Calculated properties

Compound, Symmetry, Method, K_0 [GPa]
FeNiAgPb, P4mm, PET-OMat-S (machine-learned potential), 79